DFT results

Bi₂Fe₂O₅ in P3̄ by r2SCAN+U+rVV10 => average volume per atom 13.6 Å^3/atom
ZnMnGeO₄ in Pnma, (101) slab by r2SCAN+U+rVV10 => surface energy γ 1.33 J m-2
CuSc₂TaN₄ in Cm by r2SCAN => formation energy -1.39 eV atom⁻¹
HgZnTe2 in P-4m2 by r2SCAN => crystallographic density Dx 6.79 g/cm3, decomposition energy ΔEd (compound minus competing phases) 13 meV atom⁻¹, energy of cohesion 1.99 eV atom⁻¹
La₂NiSnS₆ in P1̄ by r2SCAN+rVV10 => crystallographic density Dx 5.23 g/cm3, decomposition energy ΔEd (compound minus competing phases) 46 meV atom⁻¹, energy of cohesion 5.04 eV atom⁻¹
SrTiO in P1̄ by r2SCAN => formation energy -1.93 eV atom⁻¹
LaSc₃Si₃ in P2₁/c by r2SCAN => formation energy -0.80 eV atom⁻¹
Hf₂Ti₅ in R3̄m by PBEsol => average volume per atom 18.1 Å^3/atom
As₂Te₂Se in R3̄m by r2SCAN+rVV10 => calculated energy gap 0.60 eV; vs lab value: As2Te2Se (amorphous): optical gap = 0.83 eV (298 K, glass; edge at 15% transmission, 0.178 cm thick (absorption about 8 cm-1), optical transmission)
GeNb₂O₅ in P1̄ by r2SCAN => formation energy -2.48 eV atom⁻¹
U₂Os₃Si in P6₃/mmc, (101̄1) slab by r2SCAN => electron work function 3.18 eV
ZrWMoO₇ in Cm by r2SCAN+rVV10 (remark: the magnetic order is undecided) => maximum atomic magnetic moment μ_max 0.58 μB, magnetization 0.05 T, absolute DOS spin polarization at EF 20 %, lowest energy among non-FM spin configurations, referenced to FM -4 meV per magnetic atom
Ca₃Y₂Bi₃ in P6₃/mcm by r2SCAN+rVV10 => average volume per atom 30.7 Å^3/atom
SrCa₂H₆ in Pnma, reaction: release_H2 by the RPA on a reaction (on r2SCAN's orbitals) => RPA H₂ release energy 1.88 eV per molecule
PbAlF₇ in Imma by r2SCAN => shear modulus μ 21 GPa, Young's modulus (Y) 51 GPa
SrW₂O₆ in P4/mmm by r2SCAN => average volume per atom 13.1 Å^3/atom
Ni₃TiTe₅ in Pm by r2SCAN+rVV10 => crystallographic density Dx 7.11 g/cm3, decomposition energy ΔEd (compound minus competing phases) 28 meV atom⁻¹, energy of cohesion 3.97 eV atom⁻¹, density of states at the Fermi level 0.42 per eV per atom
Mg₅SiP₂ in Cc by r2SCAN+rVV10 => magnetization M 0.00 μ_B/atom
Ta₂Mn₃Fe in P4/mmm by r2SCAN => crystallographic density Dx 11.59 g/cm3, energy of cohesion 5.01 eV atom⁻¹, density of states at the Fermi level 0.69 per eV per atom
Ga₂O₃ in I23, nonmagnetic calculation by r2SCAN => formation energy -1.88 eV atom⁻¹; vs lab value: Ga2O3 (C2/m): formation enthalpy = -1080 kJ/mol
InV₃O₈ in C2 by r2SCAN+U => calculated energy gap 1.21 eV
Ti₁₅MnC₁₃ in R3m by PBEsol => magnetization M 0.00 μ_B/atom
La₂Mg₃Ge₃ in Pbam by r2SCAN => average volume per atom 24.6 Å^3/atom
CmOI in Pmmn by HSE06 => calculated energy gap 3.82 eV
Y3ScP4 in R3m by r2SCAN => magnetization M 0.00 μ_B/atom
Sn₅Te₄ in I4/m by r2SCAN+rVV10 => formation energy -0.07 eV atom⁻¹
Ca₃RuCu₂ in Cmcm, nonmagnetic calculation by r2SCAN => average volume per atom 24.0 Å^3/atom
FeCo₂Rh₂ in P4/m by r2SCAN => compression modulus 206 GPa
Sr3VSb3 in C2/m by r2SCAN (remark: the magnetic order is undecided) => magnetization M 0.00 μ_B/atom
MoN₉ in I4/m, double counting: following, bands: r2scan, kelvin: 600 by r2SCAN+DMFT at 600 K => percentage of magnetic-ion-derived states at the poorer edge of the DMFT gap Eg, reported as 0 if Eg is zero or set by a wide band 0.00 %
BiPtO₄ in C2/m by r2SCAN+rVV10 => formation energy -0.86 eV atom⁻¹
FeCoAl3 in P2/m by r2SCAN => average volume per atom 12.5 Å^3/atom